First-principles data

compound	space group	system	theory	remark	result
CaAl2Si2 (11-20) surface	P-3m1	6.2 Å thick	PBEsol+D3	-	density of states within about 0.2 eV of the Fermi level 0.285 states/eV per atom
MoSiO4	Cmmm	F substituting for O (next to 1 Si), 12.5% F	DFT (PBEsol)	doubtful: the cells may differ in a second way, such as a distortion that only some of them made, so their differences needn't come from the stated change	lattice constant a 6.370 Å; lattice constant b 6.752 Å; lattice constant c 2.708 Å; mean distance from the doped site to its nearest neighbour 2.087 Å; change in volume per atom 4.388 %
Pt5CdAs	P4/mmm	arsenic-site lead (PbAs), 1 out of 4	DFT (PBEsol)	-	density of states within about 0.4 eV of the Fermi level 0.503 states/eV per atom
GaAlS3 (100) surface	C2/m	15.1 Å thick	DFT (PBE)	-	electron affinity 4.65 eV
Pt2Se3Te	-	nanosheet	DFT (PBE)	doubtful	ionization energy 4.93 eV
L12 Fe3Ni	Pm-3m	(111) surface, 6.0 Å film	DFT (LDA)	-	work function 4.83 eV
W3Ge2Si4	C2/m	(010) surface, 6.9 Å film	PET-MAD-S 1.6 (machine-learned potential)	-	surface energy 2.00 J/m2
TiAl	P-3m1	(10-10) surface, 10.2 Å film	DFT (PBEsol)	-	density of states within about 0.2 eV of the Fermi level 1.019 states/eV per atom
Ti2CrN3	Immm	-	PET-OMat-S (machine-learned potential)	-	lowest optical phonon at the zone centre (negative if imaginary) 74.39 cm⁻¹
MnP-type PdSi	Pnma	(010) surface, 6.9 Å film	DFT (PBE)	-	mean distance to the nearest neighbour 2.396 Å; distance between the film's outermost nuclei 4.920 Å; shortest distance between two atoms 2.372 Å
SrHfBi4Sb2	P-4m2	-	DFT (PBEsol)	-	formation energy -0.21 eV/atom
L1₀-ordered AuAg (110) surface	-	4.1 Å thick	DFT (PBE)	doubtful	shortest distance between two atoms 2.860 Å
HfZr2TiO8	I-4	neutral missing titanium atom (VTi), 48-atom supercell	DFT (r2SCAN)	-	net spin moment of the cell 4 μB; largest spin moment on one atom 0.756 μB
ScTaAl2 (100) surface	Pmn2_1	3.8 Å thick	BLYP	doubtful: it includes the strain energy of another functional's geometry	surface energy 1.18 J/m2
BiSb3Te6	Pm	-	DFT (LDA)	-	volume 31.8 Å³/atom
TiTaAl4	Amm2	neutral missing aluminum atom (VAl) (site 3 of 4), relative to the pure elements, supercell of 36 atoms	rSCAN	doubtful: it includes the strain energy of another functional's geometry	formation energy 2.15 eV